Simulation summary

Within r²SCAN, RuSi4P4 in P21 is found to have a formation energy from the elements of -0.32 eV/atom.
Within GGA-PBE, SrIr2Be2 in I4/mmm is found to have a mean atomic volume of 16.2 Å3/atom.
Within r²SCAN, La12Pd2Ag5 in Immm (no spin) is found to have a ρ_calc of 6.83 g/cm3, an E_coh of 3.93 eV/atom and a DOS(EF) of 0.995 per eV per atom.
Within GGA-PBE, Pt1 Sr1 Tl2 in #63 is found to have a net spin moment of 0.00 μB per atom.